Calculated properties

Formula  Space group  System  Theory  Result
Ag3AuSb4Te4  Pc  temperature: 300  Boltzmann equation in r2SCAN+rVV10  mean κ_lat at T = 300 K obtained by solving the phonon Boltzmann equation with r2SCAN force constants 1.25 W/(m K); minimum principal component of κph(300 K) from the BTE at the r²SCAN level 0.78 W/(m K); max-to-min anisotropy ratio of the phonon thermal conductivity at 300 K from r²SCAN BTE calculations 2.04; mean relative phonon linewidth at 300 K (BTE, r2SCAN) 1.97 %; Wigner coherence term as a fraction of the total lattice thermal conductivity at 300 K (r2SCAN, Boltzmann transport) 8.73 %
CeSn7O16  P2_1/c  temperature: 300  Boltzmann equation in r2SCAN  mean κ_lat at T = 300 K obtained by solving the phonon Boltzmann equation with r2SCAN force constants 6.26 W/(m K); lowest directional κL at 300 K (r2SCAN) 5.60 W/(m K); max-to-min anisotropy ratio of the phonon thermal conductivity at 300 K from r²SCAN BTE calculations 1.24; mean relative phonon linewidth at 300 K (BTE, r2SCAN) 1.55 %; Wigner coherence term as a fraction of the total lattice thermal conductivity at 300 K (r2SCAN, Boltzmann transport) 19.58 %